Computed values

Compound; Symmetry; System; Functional; Result
monoclinic HfTi3O8; P2/m; -1.2% biaxial strain in the (001) plane; GGA-PBE; "largest Ti–ligand distance in the first coordination shell 1.993 Å; out-of-plane strain ε⊥ for the (001) orientation 1.452 %"
TiMoPt2Ni2; C2/m; +1% biaxial strain in the (001) plane; GGA-PBE; "largest Ti–ligand distance in the first coordination shell 2.807 Å; out-of-plane strain ε⊥ for the (001) orientation -1.088 %"
monoclinic HfTi2V3N6; C2/m; +1% uniaxial strain along [001]; r²SCAN; "largest Ti–ligand distance in the first coordination shell 2.181 Å; mean ε_trans -0.182 %"
C54-TiSi2; -; +1.5% biaxial strain in the (010) plane; GGA-PBE; "largest Ti–ligand distance in the first coordination shell 2.786 Å; out-of-plane strain ε⊥ for the (010) orientation -0.242 %"
TiO2; Pnma; -1% biaxial strain in the (010) plane; GGA-PBE; "largest Ti–ligand distance in the first coordination shell 1.985 Å; out-of-plane strain ε⊥ for the (010) orientation 0.419 %"
orthorhombic TiMo; Cmmm; +3% uniaxial strain along [001]; DFT-LDA; "largest Ti–ligand distance in the first coordination shell 3.136 Å; mean ε_trans -1.070 %"
orthorhombic ZrTiSi4; Amm2; +1% biaxial strain in the (001) plane; GGA-PBE; "largest Ti–ligand distance in the first coordination shell 2.803 Å; out-of-plane strain ε⊥ for the (001) orientation -0.776 %"
orthorhombic BaSrHfTiO6; Pmmm; +0.75% uniaxial strain along [001]; GGA-PBE; "largest Ti–ligand distance in the first coordination shell 2.051 Å; mean ε_trans -0.180 %"
orthorhombic ZrTi7N4; Amm2; -1% uniaxial strain along [001]; GGA-PBE; "largest Ti–ligand distance in the first coordination shell 2.114 Å; mean ε_trans 0.202 %"
Zr2TiPtSi4; Pm; -1% biaxial strain in the (001) plane; r²SCAN; "largest Ti–ligand distance in the first coordination shell 3.267 Å; out-of-plane strain ε⊥ for the (001) orientation 1.232 %"
monoclinic Pb3ZrTi2O9; Pm; +1.6% uniaxial strain along [001]; GGA-PBEsol; "largest Ti–ligand distance in the first coordination shell 2.278 Å; mean ε_trans -0.425 %"
monoclinic Ti8Si5Ge3; Pm; +3% uniaxial strain along [010]; GGA-PBE; "largest Ti–ligand distance in the first coordination shell 3.085 Å; mean ε_trans -1.523 %"
ZrHfTi2O8; P-1; +2% biaxial strain in the (001) plane; GGA-PBE; "largest Ti–ligand distance in the first coordination shell 2.084 Å; out-of-plane strain ε⊥ for the (001) orientation -1.412 %"
monoclinic Ti3CrCN3; Cm; -2% uniaxial strain along [001]; r²SCAN; "largest Ti–ligand distance in the first coordination shell 2.170 Å; mean ε_trans 0.443 %"
orthorhombic Ti2V2Si3Ge; Pmm2; -3% uniaxial strain along [001]; GGA-PBEsol; "largest Ti–ligand distance in the first coordination shell 2.895 Å; mean ε_trans 1.188 %"
TiSnS4; Pc; -1.2% biaxial strain in the (001) plane; GGA-PBEsol; "largest Ti–ligand distance in the first coordination shell 2.608 Å; out-of-plane strain ε⊥ for the (001) orientation 0.991 %"